PET-OMat-S (machine-learned potential) gives neutral platinum on the silicon site (PtSi) in YPtSi (Pnma, #62) (24-atom cell, from the pure elements) a formation enthalpy of 0.20 eV.
GGA-PBEsol gives Sc substituting for Ti in TiMnFe4 (F-43m) (1 in 4) a substitutional energy of 0.39 eV.
PET-OMat-S+D3(BJ) (machine-learned potential) gives a neutral indium vacancy (VIn) in SrIn2N2 (P63/mmc, #194) (40-atom cell, from the pure elements) a formation enthalpy of 4.19 eV.
SCAN+rVV10 gives a neutral aluminum vacancy (VAl) (site 1 of 2) in ScGa3Al2N6 (R3, #146) (48-atom cell, from the pure elements) (remark: doubtful: it includes the strain energy of another functional's geometry) a formation enthalpy of 9.42 eV.